DFT results

stishovite (SiO$_{2}$) (P4$_{2}$/mnm), -3% axial strain in the [100] direction | r²SCAN | elastic strain energy: 8.229 meV/atom | uniaxial stress σ (positive in tension): -10.96 GPa
SnPbSSe (R$\bar{3}$m), (0001)-plane biaxial strain: -3% | PET-MAD-S 1.6 (machine-learned potential) | elastic strain energy: 9.989 meV/atom | mean in-plane stress σ$_{∥}$ (positive = tensile): -1.974 GPa